Simulation summary

- 4H-SiC [P63mc], B on Si's site next to Ge on Si's site, 4H polytype, charge 0, spin 1/2, on the hexagonal site of Si and the hexagonal site of Si, about C1 symmetry, nucleus: Si with 4 C at 1.86 to 1.90 Å, 1.86 Å from the atom with the most spin: r2SCAN on HSE06 geometries ∫(ρ↑ − ρ↓) dV over the atom's Voronoi cell 0.004 electrons
- diamond (carbon), substitutional Mo impurity, charge 0, spin 1, about Td symmetry, nucleus: C with 4 C at 1.52 to 1.55 Å, 3.93 Å from the atom with the most spin, mean of 12 alike: r2SCAN on HSE06 geometries ∫(ρ↑ − ρ↓) dV over the atom's Voronoi cell 0.004 electrons
- HfZrO4 (HZO) [Pc], Ti dopant on a Hf site next to an Y dopant on a Zr site, polar orthorhombic phase, Hf and Zr in alternate (001) planes, charge 0, spin 1/2, about C1 symmetry, nucleus: Ti with 7 O at 1.93 to 2.29 Å, part of the defect, 2.03 Å from the atom with the most spin: PBEsol on HSE06 geometries (remark: a lower, rearranged state exists) ∫(ρ↑ − ρ↓) dV over the atom's Voronoi cell -0.030 electrons
- baddeleyite-type hafnium oxide, Al dopant on a Hf site next to a Ti dopant on a Hf site, charge 0, spin 1/2, about C1 symmetry, nucleus: Hf with 7 O at 2.02 to 2.26 Å, 2.26 Å from the atom with the most spin: r2SCAN on HSE06 geometries (remark: a lower, rearranged state exists) ∫(ρ↑ − ρ↓) dV over the atom's Voronoi cell -0.011 electrons
- diamond cubic Si [Fd-3m], interstitial Be, charge +1, spin 1/2, about D3d symmetry, nucleus: Si with 4 Si at 2.35 to 2.36 Å, 5.24 Å from the atom with the most spin, mean of 12 alike: PBEsol on HSE06 geometries ∫(ρ↑ − ρ↓) dV over the atom's Voronoi cell 0.008 electrons
- beta-silicon nitride, Cd dopant on a Si site, charge -1, spin 1/2, about Cs symmetry, nucleus: Si with 4 N at 1.72 to 1.73 Å, 1.73 Å from the atom with the most spin, the higher in isotropic coupling's size of 2 such: PBEsol on HSE06 geometries ∫(ρ↑ − ρ↓) dV over the atom's Voronoi cell 0.003 electrons
- GaAs (gallium arsenide), Ta in an interstitial position, charge +2, spin 3/2, about Td symmetry, nucleus: Ga with 4 As at 2.44 to 2.47 Å, 6.22 Å from the atom with the most spin, mean of 12 alike: HSE06 ∫(ρ↑ − ρ↓) dV over the atom's Voronoi cell 0.002 electrons, p-projected spin magnetization within the atom's PAW sphere 0.001 electrons
- GaN (gallium nitride), As dopant on a N site next to a Fe dopant on a Ga site, charge -1, spin 2, about C1 symmetry, nucleus: Fe with 3 N at 1.98 to 2.08 Å and 1 As at 2.31 Å, part of the defect and with the most spin: PBEsol on HSE06 geometries ∫(ρ↑ − ρ↓) dV over the atom's Voronoi cell 3.248 electrons
- hexagonal La2O3 [P-3m1], Al on La's site next to a vacancy of O, charge -2, spin 1, on the O site with 4 La at a mean 2.39 Å, about C1 symmetry, nucleus: La with 6 O at 2.35 to 2.84 Å, 3.83 Å from the atom with the most spin: HSE06 (remark: the ground state is unsure; probably depends on the cell's size) ∫(ρ↑ − ρ↓) dV over the atom's Voronoi cell 0.137 electrons, s-projected spin magnetization within the atom's PAW sphere 0.002 electrons, p-projected spin magnetization within the atom's PAW sphere 0.004 electrons, atomic d spin population ρ_d (PAW sphere) 0.051 electrons, f-projected spin magnetization within the atom's PAW sphere 0.007 electrons
- tetragonal HfSiO4 (hafnium silicate) [I41/amd], vanadium dopant on a Hf site, charge -1, spin 1, about Cs symmetry, nucleus: Si with 4 O at 1.62 to 1.63 Å, 2.85 Å from the atom with the most spin: DD-PBE0 on HSE06 geometries ∫(ρ↑ − ρ↓) dV over the atom's Voronoi cell 0.000 electrons
- theta-alumina, F dopant on an O site next to a Mg dopant on an Al site, charge -1, spin 1/2, on the O site with 3 Al at a mean 1.83 Å and the Al site with 6 O at a mean 1.93 Å, about C1 symmetry, nucleus: F with 2 Al at 1.85 to 1.89 Å and 1 Mg at 2.14 Å, part of the defect, 1.89 Å from the atom with the most spin: PBEsol on HSE06 geometries (remark: this charge is never the stable one) ∫(ρ↑ − ρ↓) dV over the atom's Voronoi cell 0.074 electrons
- zincblende GeSi, W in an interstitial position, an ordered alloy, charge +1, spin 1/2, about C3v symmetry, nucleus: Ge with 4 Si at 2.40 Å, 4.92 Å from the atom with the most spin: HSE06 (remark: sensitive to the k-mesh) ∫(ρ↑ − ρ↓) dV over the atom's Voronoi cell 0.063 electrons, s-projected spin magnetization within the atom's PAW sphere 0.007 electrons, p-projected spin magnetization within the atom's PAW sphere 0.040 electrons, atomic d spin population ρ_d (PAW sphere) 0.001 electrons
- monoclinic gallium oxide, C dopant on an O site next to a Ca dopant on a Ga site, charge 0, spin 1/2, on the O site with 3 Ga at a mean 1.91 Å and the Ga site with 6 O at a mean 2.00 Å, about C1 symmetry, nucleus: C with 1 O at 1.42 Å, 2 Ga at 1.95 to 2.06 Å and 1 Ca at 2.58 Å, part of the defect and with the most spin: r2SCAN on HSE06 geometries ∫(ρ↑ − ρ↓) dV over the atom's Voronoi cell 0.715 electrons
- cubic indium oxide, Cr dopant on an In site, charge +2, spin 1/2, on the In site with 6 O at a mean 2.19 Å, about C2 symmetry, nucleus: Cr with 6 O at 1.73 to 2.24 Å, part of the defect and with the most spin: r2SCAN on HSE06 geometries ∫(ρ↑ − ρ↓) dV over the atom's Voronoi cell 1.116 electrons
- AlN (aluminum nitride), C dopant on a N site next to a Hf dopant on an Al site, charge -1, spin 1/2, about Cs symmetry, nucleus: C with 3 Al at 1.90 to 1.91 Å and 1 Hf at 2.05 Å, part of the defect, 2.05 Å from the atom with the most spin: r2SCAN on HSE06 geometries ∫(ρ↑ − ρ↓) dV over the atom's Voronoi cell 0.020 electrons
- tetragonal ZrSiO4 (zirconium silicate) [I41/amd], F dopant on an O site next to a N dopant on an O site, charge +1, spin 1/2, about Cs symmetry, nucleus: Si with 3 O at 1.62 to 1.63 Å and 1 N at 1.74 Å, 1.74 Å from the atom with the most spin: HSE06 ∫(ρ↑ − ρ↓) dV over the atom's Voronoi cell 0.014 electrons, s-projected spin magnetization within the atom's PAW sphere -0.004 electrons, p-projected spin magnetization within the atom's PAW sphere -0.005 electrons, atomic d spin population ρ_d (PAW sphere) 0.008 electrons